Simulation summary

Formula	Case	Theory	Remark	Result
MoO(acac)2(OH) adsorbed on Mo(321)	acac: acetylacetonate	rev-vdW-DF2	this method missed its lab check	formation energy relative to Mo(s), CH4(g), H2O(g) and H2(g) 2.58 eV
CH3NHCH* on Rh(111)	-	optB88-vdW//rev-vdW-DF2	the same calculation in rev-vdW-DF2 missed its lab check	formation energy relative to CH4(g), NH3(g) and H2(g) 1.25 eV